According to RPBE//rev-vdW-DF2, the reaction Al(C2H5)3* + ZrCl4* → Al(C2H5)3Cl* + ZrCl3* on Al-terminated D023-ZrAl3(110) (remark: this method puts whole depositions too far uphill) has a reaction energy relative to isolated adsorbed species, without coadsorbate interactions of 0.42 eV.